[r2SCAN] Ga2O3 with an amorphous structure, O atom (bonded to 3 Ga; 2.58 Å from the defect) at an O vacancy (charge +2; the missing O was bonded to 3 Ga; nearest metals Ga at 2.2 Å, Ga at 2.5 Å, Ga at 2.5 Å, Ga at 3.0 Å and Ga at 3.6 Å) (remark: not checked against measurements; a learned potential made the glass; without the cell's charged background, about 0.2 eV higher per unit of positive charge; with the core hole its sign may differ): initial-state O 1s binding energy relative to the average for oxygen in the defect-free film = 0.57 eV, initial-state chemical shift of the O 1s XPS binding energy from the same atom's defect-free value = 0.30 eV